Formula  Symmetry  Case  Functional  Result
ScMnCo2C  P2/m  Rh substituting for Co, 1 in 12  DFT (r2SCAN)  average DOS within approximately ±0.4 eV of the Fermi level 0.654 states/eV per atom; DOS spin polarization near E$_F$ -3.96 %
TaNbAsP  P1  neutral P-on-As antisite (next to 2 Nb and 4 Ta), 24-atom cell  DFT (r2SCAN)  average DOS within approximately ±0.4 eV of the Fermi level 0.198 states/eV per atom
Ba6Mg5Ag  Cmmm  (010) surface, 9.0 Å film  DFT (r2SCAN)  vacuum work function 2.6 eV
Li$_2$B$_2$S$_5$  Cmcm  Bi on the S site (site 1 of 3), 1 of 30 replaced  r2SCAN+D4  total spin magnetic moment of the cell 1 Bohr magnetons; maximum site-projected spin moment 0.172 Bohr magnetons